Calculated properties

Calculations on W2Co3Ag3 (Amm2) (at 2.5 GPa) with r2SCAN yield a cell volume per atom of 14.2 Å³/atom.
Calculations on trigonal TiSn2SSe5 (P3m1, no. 156) with rev-vdW-DF2 yield a cell volume per atom of 24.4 Å³/atom.